Computed values

compound; method; remark; Cahill-Pohl minimum thermal conductivity at 300 K [W/(m K)]; Cahill-Pohl minimum thermal conductivity at high temperature [W/(m K)]; longitudinal speed of sound [km/s]; transverse speed of sound [km/s]
a-In₀.₆₅Ge₀.₂₂Hf₀.₁₃O₁.₆₈; r2SCAN+rVV10; a learned potential made the glass; 0.87; 0.97; 4.83; 2.40
a-Se₀.₅₃Sb₀.₃₄As₀.₁₃; r2SCAN+rVV10; "a learned potential made the glass; its conductivities tend to be high"; 0.27; 0.27; 2.26; 1.22
a-Si₀.₃₄Ti₀.₀₇Te₀.₅₉O₂; r2SCAN+rVV10; a learned potential made the glass; 0.70; 0.74; 3.72; 2.18
amorphous Si87K13 oxide; r2SCAN+rVV10; a learned potential made the glass; 0.91; 1.0; 5.24; 3.13
amorphous silicon-boron-carbon-hydrogen (12 at.% Si, 10 at.% B, 46 at.% C and 32 at.% H, ρ = 2.359 g/cm³); r2SCAN+rVV10; a learned potential made the glass; 1.9; 3.3; 10.4; 5.97
a-Zn₀.₆₃Sn₀.₂₆In₀.₁₁Ox; r2SCAN+rVV10; a learned potential made the glass; 0.94; 1.1; 5.10; 2.54
a-Nb₀.₁₉Ti₀.₁₂Ta₀.₀₆Te₀.₆₃O₂.₁₂; r2SCAN+rVV10; a learned potential made the glass; 0.68; 0.72; 3.63; 2.07
a-Zn₀.₄₆In₀.₂₆Sn₀.₁₅Ga₀.₁₃O₁.₃₄; r2SCAN+rVV10; a learned potential made the glass; 0.96; 1.1; 5.19; 2.61
a-Hf₀.₆₄Al₀.₁₈Zr₀.₁₈O₁.₉₁; r2SCAN+rVV10; a learned potential made the glass; 1.0; 1.2; 5.26; 2.78
a-SiC (atomic ratio Si:C = 40:60, ρ = 2.815 g/cm³); r2SCAN+rVV10; a learned potential made the glass; 1.7; 2.7; 10.6; 6.71
a-C₀.₈₅B₀.₁₅ (ρ = 3.274 g/cm³); r2SCAN+rVV10; "a learned potential made the glass; the glass is under strong stress"; 1.8; 6.1; 16.2; 9.91
amorphous Sb24Ge10Se66; r2SCAN+rVV10; "a learned potential made the glass; its conductivities tend to be high"; 0.26; 0.27; 2.25; 1.21